SnSi4C (Imm2), (100) surface, 7.1 Å film by r2SCAN meta-GGA => calculated band gap 0.00 eV
tetragonal CoK$_{2}$O$_{4}$Sn (I$\bar{4}$, tetragonal), neutral K vacancy (site 2 of 2), 32 atoms/cell by TPSSh => calculated widest gap near the Fermi level 1.271 eV, calculated gap between filled and empty levels 0.000 eV, net spin moment of the cell 13 μB, largest spin moment on one atom 2.720 μB
monoclinic SSbSeSnY$_{4}$ (P2/m, monoclinic) by r2SCAN meta-GGA => formation energy -1.64 eV/atom
tetragonal AuBaNiSn$_{2}$ (P4/nmm, tetragonal), (100) surface, 4.7-Å-thick slab by HSE06 hybrid DFT => work function 2.90 eV
Ta5As2P3 (P-6m2), Si substituting for As, 1 in 6 by PET-OMat-S (machine-learned potential) => substitution energy 0.77 eV
Na2ScCrSe4 (P2/m), Cd substituting for Cr, 1 in 4 by DFT (PBEsol) (remark: doubtful: the moment doesn't fit the electron count, so bands are partly filled on this k-mesh) => net spin moment of the cell 8.3 μB, largest spin moment on one atom 2.861 μB
trigonal Cl$_{3}$Fr$_{4}$I$_{3}$K$_{2}$ (P$\bar{3}$m1, trigonal) by PET-MAD-S 1.6 (machine-learned potential) => formation energy -1.96 eV/atom
Zn2In3 (P4/mbm), (100) surface, 3.6 Å film by vdW-DF3-opt2 (remark: doubtful) => density of states within about 0.2 eV of the Fermi level 0.687 states/eV per atom
σ-Ni$_{2}$O$_{7}$P$_{2}$ by r2SCAN meta-GGA (remark: not the ground state) => magnetic moment 0.36 μB/atom
AgEuFSe, (101)-oriented film, ~11 Å thick, outermost Se replaced by Te by HSE06 hybrid DFT (remark: doubtful) => electron affinity 3.77 eV
Co$_{2}$Se$_{3}$, (0001)-oriented film, ~10 Å thick, outermost Co replaced by Cr by HSE06 hybrid DFT (remark: doubtful: the cells may differ in a second way, such as a distortion that only some of them made, so their differences needn't come from the stated change) => density of states within about 0.2 eV of the Fermi level 0.187 states/eV per atom
rhombohedral S$_{2}$Sb$_{2}$Te (R3m, rhombohedral), 2D slab, 2 ML by r2SCAN+D3(BJ) => electron effective mass 0.19 m_e
Ca2LaInSe2S2 (P2/m) by WC => formation energy -1.78 eV/atom
monoclinic Co$_{3}$Ni$_{2}$O$_{8}$ (C2/m, monoclinic), (100) surface, 8.9-Å-thick slab by r2SCAN+rVV10 => density of states within about 0.2 eV of the Fermi level 0.380 states/eV per atom, spin polarisation near the Fermi level 52.07 %, largest spin moment on one atom 1.444 μB
trigonal S$_{7}$SeV$_{2}$W$_{2}$ (P3m1, trigonal), Cl substituting for S (site 6 of 7), 1 out of 21 by MACE-MPA-0 (machine-learned potential) (remark: doubtful: it includes the strain energy of another functional's geometry) => substitution energy -0.47 eV
tetragonal IrMgPtSc (P4mm, tetragonal), neutral Ir vacancy, 32-atom cell, chemical potentials of the pure elements by r2SCAN meta-GGA => formation energy 1.69 eV
Ba2UNiO6 (Fm-3m), N substituting for O, 1 in 18 by DFT (PBEsol) => net spin moment of the cell 5 μB, largest spin moment on one atom 1.455 μB
purple plague (Al$_{2}$Au) (Fm$\bar{3}$m, cubic) by HSE12s => density of states within about 0.4 eV of the Fermi level 0.258 states/eV per atom
trigonal Br$_{6}$Li$_{2}$Pt (P$\bar{3}$1m, trigonal), 2D slab, 3 ML by rVV10 => cleavage energy 0.25 J/m2
orthorhombic Al$_{5}$BaZn$_{2}$ (Immm, orthorhombic) by PET-MAD-S 1.6 (machine-learned potential) => shear modulus (Hill average) 40.20 GPa, Young's modulus (Hill average) 99.49 GPa, Poisson's ratio (Hill average) 0.237, longitudinal speed of sound in a polycrystal 5.264 km/s, transverse speed of sound in a polycrystal 3.089 km/s, elastic Debye temperature 376.5 K
tetragonal MgS$_{4}$Y$_{8}$ (I4/m, tetragonal) by PET-OMAD-S (machine-learned potential) => volume 25.0 Å³/atom
hexagonal Cu$_{2}$V (P6/mmm, hexagonal), (10$\bar{1}$0) surface, 10.7-Å-thick slab by rev-vdW-DF2 => density of states within about 0.2 eV of the Fermi level 0.973 states/eV per atom
MgCu6Zn6 (P6/mmm), neutral Mg-on-Zn antisite (15-fold site), 39-atom cell, from the pure elements by r2SCAN+D3(BJ) => formation energy -0.18 eV
Ni5InP (P4/mmm), Ag substituting for Ni (12-fold site), 1 in 20 by vdW-DF-cx (remark: doubtful: it includes the strain energy of another functional's geometry) => substitution energy 0.80 eV